First-principles data

* strontium thiogallate (space group Cccm): derived from first-order quasi-harmonic phonons in HSE06 (with r²SCAN's k-mesh correction) thermoelastic relaxation strength at 300 K by HSE06 13.80 parts per thousand
* Y6WO12 (space group R-3): derived from first-order quasi-harmonic phonons in HSE06 (with r²SCAN's k-mesh correction) thermoelastic relaxation strength at 300 K by HSE06 13.18 parts per thousand